{"formula": "gaseous RhF5", "case": "name: rhodium pentafluoride", "xc": "ωB97X-D3(BJ)", "q_Hirshfeld(Rh) [e]": 0.99, "minimum Hirshfeld charge on a single F atom [e]": -0.25, "maximum Hirshfeld atomic charge q_max(F) [e]": -0.13, "Hirshfeld spin density on Rh": 1.26, "minimum F atomic spin population (Hirshfeld)": 0.07, "maximum Hirshfeld atomic spin population for F": 0.22}
{"formula": "dissociative attachment process e + SiF2(NH2)2 → F + SiF(NH2)2⁻ in the gas phase", "xc": "CCSD(T)//ωB97X-D3(BJ)", "remark": "not checked against measurements", "thermochemical threshold at 0 K [eV]": 5.97}
{"formula": "atomic F adsorbed on bare Ti(0001)", "case": "coverage 0.84 per nm²", "xc": "r2SCAN+rVV10", "remark": "the slab's magnetism is unchecked; the slab's magnetism is probably much exaggerated", "surface deformation energy [eV]": 0.05, "interaction energy of the deformed adsorbate and surface [eV]": -6.63, "dispersion component of the adsorption energy from the nonlocal correlation functional [eV]": -0.08, "ZPE change on adsorption [eV]": 0.05, "top harmonic vibrational wavenumber of the adsorbate [cm⁻¹]": 410}
{"formula": "reaction CFBrI(g) + e⁻ → CFBr⁺(g) + I(g) + 2e⁻", "xc": "ωB97M-V//ωB97X-D3(BJ)", "remark": "not checked against measurements", "thermochemical threshold at 0 K [eV]": 11.01}
{"formula": "TiO2:Zr (rutile, 2 Zr_Ti in 8 f.u.)", "case": "single SQS, zero stress, space group P1, ideal rutile axes with a ≤ b", "xc": "PBEsol on r2SCAN+rVV10 geometries", "remark": "this method missed its lab check", "optical dielectric constant along the a axis": 6.49, "optical dielectric constant along the b axis": 6.50, "high-frequency dielectric constant along c": 7.65}
{"formula": "antipolar orthorhombic (Pbca) ZrO2 with Si on 6.25% of the cation sites, with the dopants filling adjacent cation planes in turn, normal to the polar phase's c axis", "case": "stress-free, Zr30Si2O64 cell", "xc": "r2SCAN+rVV10", "remark": "not checked against measurements", "short lattice constant of the pseudocubic cell [Å]": 5.028, "intermediate edge length of the pseudocubic cell [Å]": 5.080, "longest pseudocubic lattice parameter [Å]": 5.274}
{"formula": "bare Ru(0001) substrate", "case": "ordered monolayer of the thiol C11H22S (R-SH → RS* + ½ H2, R = undec-10-enyl), 4.54 molecules/nm², 2 per cell", "xc": "BEEF-vdW on rev-vdW-DF2 geometries", "remark": "this kind of calculation missed its lab check; such changes were mostly too negative", "change in work function after coating (Δφ) [eV]": -1.49}
{"formula": "Al(111) with 5.4 Cl per nm² on its terrace", "case": "etch step *AlCl + *Cl → AlCl2(g) (the Al is an adatom, and takes Cl from the terrace), 1.10 nm² cell", "xc": "RPBE//r2SCAN+rVV10", "remark": "not checked against measurements; another form of the site takes a further ligand with no barrier; the saddle may be that of another motion", "kinetic barrier [eV]": -0.01, "reverse barrier from the adsorbed products [eV]": 0.45}